1. C on O's site with added H near the interface of amorphous SiO2 on amorphous InGaZnO4 (model 2), 6.6 Å into the amorphous InGaZnO4 from interface 1: HISS (remark: one site in one model; a metastable level in HSE06; the passivant doesn't stay bonded at the defect; the defect moves or rebonds away from this site; a nearby site is lower; a lower state of another sort isn't counted; includes a wider rearrangement of the stack; an unsure charge correction; its depth differs with its charge; the same calculation in HSE06 missed its lab check) (+5/+4) charge transition level above the a-InGaZnO4 VBM 2.01 eV
2. N_O defect near the interface between amorphous Al2O3 and the amorphous InGaZnO4 beneath it, 2.7 Å into the amorphous InGaZnO4 from interface 2, at a site bonded to 1 Ga + 2 In + 1 Zn: r2SCAN (remark: one site in one model; a metastable level in HSE06; the glass itself may hold the carrier; includes a wider rearrangement of the stack; the same calculation in HSE06 missed its lab check) (+2/+1) charge transition level above the a-InGaZnO4 VBM 1.24 eV, (+1/0) charge transition level above the a-InGaZnO4 VBM 1.48 eV, (0/-1) charge transition level above the a-InGaZnO4 VBM 0.55 eV
3. carbon on the oxygen site with added hydrogen near the interface of a-HfO2 on a-InGaZnO4, 3.1 Å into the amorphous InGaZnO4 from interface 1: HSE06 (remark: one site in one model; one charge is only metastable; the glass itself may hold the carrier; the passivant doesn't stay bonded at the defect; includes a wider rearrangement of the stack; an unsure charge correction; its depth differs with its charge; this method missed its lab check) (+7/+3) charge transition level above the a-InGaZnO4 VBM 3.13 eV, (+5/+4) charge transition level above the a-InGaZnO4 VBM 3.28 eV